First-principles data

Formula  Method  Remark  Result
isolated P adatom on a 1T-PtSe2 monolayer  HSE06//r²SCAN+rVV10  the same calculation in r2SCAN+rVV10 missed its lab check on barriers; the adatom is metastable, as it's lower once it enters or rearranges the surface; it may sink or react before it hops  Ed (hopping, easiest direction) 1.181 eV
a single Mn adatom on Ti(0001) under 3% of biaxial compression  RPBE  not checked against measurements; the adatom is metastable, as it's lower once it enters or rearranges the surface; probably depends on the cell's size; functionals disagree on its spin; the clean slab's structure differs between functionals  Ed (hopping, easiest direction) 0.011 eV
individual Zn atom on the (110) surface of Cu  r²SCAN+rVV10  this method missed its lab check on barriers  Ed (hopping, easiest direction) 0.255 eV; second-lowest directional hopping barrier for surface diffusion 0.784 eV; E_exch, barrier for swapping with a top-layer atom 0.307 eV
a single Ge adatom on monolayer MoSe2  rev-vdW-DF2  the same calculation in r2SCAN+rVV10 missed its lab check on barriers; the program warned about an electronic state; assumes that the spin changes freely along the path; functionals disagree on its spin  Ed (hopping, easiest direction) 0.159 eV
one adsorbed H atom on the bare (100) surface of TaC  RPBE  the same calculation in r2SCAN+rVV10 missed its lab check on barriers  Ed (hopping, easiest direction) 0.764 eV
single Re adatom on diamond(111) with one H on each top C atom  r²SCAN+rVV10  this method missed its lab check on barriers; it may desorb before it hops; the adatom is metastable, as it's lower once it enters or rearranges the surface; it may sink or react before it hops; it has partly or wholly broken a bond of the surface; assumes that the spin changes freely along the path  Ed (hopping, easiest direction) 1.014 eV
isolated Co adatom on 2 ML of pseudomorphic Co on Rh(111)  RPBE  not checked against measurements; it's partly embedded in the top layer; the added element's arrangement is assumed  Ed (hopping, easiest direction) 0.128 eV; E_exch, barrier for swapping with a top-layer atom 0.485 eV
individual Hf atom on the (100) surface of Al  PBEsol  the same calculation in r2SCAN+rVV10 missed its lab check on barriers  Ed (hopping, easiest direction) 0.713 eV; E_exch, barrier for swapping with a top-layer atom 0.163 eV
single silver adatom on the chlorine-terminated (111) surface of silicon (one chlorine atom per top-layer atom)  PBEsol  the same calculation in r2SCAN+rVV10 missed its lab check on barriers  Ed (hopping, easiest direction) 0.132 eV
individual Rh atom on the (0001) surface of Re  RPBE  the same calculation in r2SCAN+rVV10 missed its lab check on barriers  Ed (hopping, easiest direction) 0.529 eV
one Zn atom adsorbed on a monolayer of h-BN  HSE06//r²SCAN+rVV10  the same calculation in r2SCAN+rVV10 missed its lab check on barriers; a barrier under about 0.01 eV isn't resolved  Ed (hopping, easiest direction) 0.003 eV
one adsorbed Pt atom on the bare (100) surface of ZrN  rev-vdW-DF2  the same calculation in r2SCAN+rVV10 missed its lab check on barriers; the program warned about an electronic state  Ed (hopping, easiest direction) 0.210 eV